MgPt3O4 [Cmmm, No. 65] by r²SCAN => net magnetic moment μ 0.00 μB per atom
Cu2PdGeO5 [P-1] by r²SCAN => net magnetic moment μ 0.00 μB per atom
SiTeS4 [P1] by r2SCAN+rVV10 => net magnetic moment μ 0.00 μB per atom
LiMgZnCoMn2O8 [Cmc21] by r2SCAN+U (remark: the magnetic order is undecided) => net magnetic moment μ 0.43 μB per atom
TaSiN3 [Pmn21] by r²SCAN => net magnetic moment μ 0.00 μB per atom
LaGa3O3 [P21] by r²SCAN => net magnetic moment μ 0.00 μB per atom
Ga(HF2)F2 [Immm, No. 71] by r2SCAN+rVV10 => net magnetic moment μ 0.00 μB per atom
Rb2Sr2Au3Bi [R-3m, No. 166] by r2SCAN+rVV10 => net magnetic moment μ 0.00 μB per atom
Zn2AlO2(AsO4) [P21/m, No. 11] by r2SCAN+rVV10 => net magnetic moment μ 0.00 μB per atom
FeSb3O6 [R3c, No. 161] by r2SCAN+U+rVV10 => net magnetic moment μ 0.00 μB per atom
Ti3B2C2 [R-3m] by r²SCAN => net magnetic moment μ 0.00 μB per atom
Co2TiSi [P63/mmc, No. 194] by r²SCAN => net magnetic moment μ 0.00 μB per atom; vs measured: Co2TiSi (L2_1, Fm-3m): saturation moment per atom = 0.49 μB
Ti2W8Fe5 [P42/mnm, No. 136] by r²SCAN => net magnetic moment μ 0.00 μB per atom
V2W2Cl9 [P1, No. 1] by r²SCAN => net magnetic moment μ 0.00 μB per atom
Ca2GaSnN3 [P4/nmm, No. 129] by r²SCAN => net magnetic moment μ 0.00 μB per atom
TaSiO4 [C2, No. 5] by r²SCAN (remark: the magnetic order is undecided) => net magnetic moment μ 0.02 μB per atom
YNbPd2Se5 [P-1] by r2SCAN+rVV10 => net magnetic moment μ 0.00 μB per atom
ThNi2Ir3 [P6/mmm, No. 191] by r²SCAN => net magnetic moment μ 0.00 μB per atom
Ta2Os3IrAl2 [Pn-3m, No. 224] by r²SCAN => net magnetic moment μ 0.09 μB per atom
CuIrO3 [P-1] by r²SCAN => net magnetic moment μ 0.01 μB per atom
Ni5As4 [Pmn21, No. 31] by r2SCAN+rVV10 => net magnetic moment μ 0.00 μB per atom
ScHg2Sn [Cmcm] by r2SCAN+rVV10 => net magnetic moment μ 0.00 μB per atom
In2AlAsP2 [C2, No. 5] by r2SCAN+rVV10 => net magnetic moment μ 0.00 μB per atom
niobium oxyphosphate [P41212, No. 92] by r²SCAN => net magnetic moment μ 0.00 μB per atom